Computed values

Compound & Space group & System & Method & Remark & Result \\
\hline
Ta$_2$Pd$_3$Ru$_3$Si$_4$ & I4/mmm, #139 & - & PET-MAD-S 1.6 (machine-learned potential) & - & V/N 13.9 Å³ per atom \\
Cd$_2$PbSTe$_2$ & P3m1, #156 & using the Cd$_2$HgSTe$_2$ cell parameters & HISS & - & theoretical lowest direct band-gap energy E$_{dir}$ 1.867 eV \\
D022 VPd3 & I4/mmm & +1.5% shear strain between [100] and [001] & r2SCAN & - & magnetization M 0.31 Bohr magnetons per atom \\
NbV$_3$C$_4$ & Pmmm, #47 & - & MACE-MPA-0 (machine-learned potential) & without LO-TO splitting & highest-frequency Γ mode without LO–TO splitting 682 1/cm \\
SrAgSi$_3$ & I4mm, #107 & - & HSE06 & - & softest optical mode frequency at q = 0 (negative if unstable) 104.0 1/cm \\
InAlBSb$_3$ & Cm, #8 & - & PET-OMAD-S (machine-learned potential) & - & polycrystalline shear modulus in the Voigt-Reuss-Hill approximation 27.43 GPa; Hill Young's modulus E$_H$ 71.08 GPa; isotropic Poisson ratio (VRH) 0.295; empirical-model Hv 4.142 GPa; longitudinal sound speed in the polycrystalline material 4.166 km s⁻¹; speed of sound (shear waves, polycrystal) 2.244 km s⁻¹ \\
InAlO2 & Cm & - & rVV10 & - & V/N 17.6 Å³ per atom \\
Na2CdS2 & P3m1 & - & PBEsol & doubtful & static dielectric constant κ 11.6 \\
Nb$_4$N$_4$SO$_3$ & P1, #1 & - & r2SCAN+D3(BJ)-ATM & - & theoretical energy band gap 1.31 eV \\
monoclinic WNbAs2P2 & Cm & - & LDA & - & mean density of states in a window of roughly ±0.2 eV centred on E$_F$ 0.444 states/eV per atom \\
HgCP2 & P21/c & - & r2SCAN+rVV10 & - & mean shortest distance from P to any other atom 1.644 Å \\
Sc$_2$CuAgSe$_4$ & Cm, #8 & - & SevenNet-l3i5+D3(BJ) (machine-learned potential) & - & V/N 21.3 Å³ per atom \\
SnGe$_4$Si & Imm2, #44 & - & GW (G₀W₀@r2SCAN) & - & theoretical lowest direct band-gap energy E$_{dir}$ 0.676 eV \\
SrIrRh & Imma, #74 & - & r2SCAN & - & V/N 19.0 Å³ per atom \\
MgRu2Ge2 & I4/mmm & - & HISS & - & theoretical energy band gap 0.00 eV \\
W$_2$Ru$_5$Ag & Amm2, #38 & - & PBEsol & without LO-TO splitting & highest-frequency Γ mode without LO–TO splitting 254 1/cm \\
B4PBiSb2 & R3m & - & HSE06 & - & theoretical lowest direct band-gap energy E$_{dir}$ 0.863 eV \\
MgPtCu2 & P4/mmm & - & PBEsol & - & V/N 13.4 Å³ per atom \\
CsRbK$_2$I$_4$ & P2/m, #10 & - & HISS & - & theoretical energy band gap 5.22 eV \\
CsCaCO$_3$F & P$\bar{6}$m2, #187 & - & LDA & - & electron band mass 0.51 m_e \\
Hf$_3$Si$_2$ & P4/mbm, #127 & (001) biaxial strain, ε = -0.5% & PBEsol & without LO-TO splitting & highest-frequency Γ mode without LO–TO splitting 427 1/cm \\
B$_3$N$_2$P & C222, #21 & under 1.5 GPa pressure & PBEsol & without LO-TO splitting & highest-frequency Γ mode without LO–TO splitting 1095 1/cm \\
CuC$_4$N$_2$H$_4$Cl$_2$ & C2/m, #12 & under 6 GPa pressure & vdW-DF2 & - & softest optical mode frequency at q = 0 (negative if unstable) 112.2 1/cm \\
SrPb$_2$SiCl$_2$ & Immm, #71 & - & r2SCAN & - & theoretical energy band gap 0.00 eV \\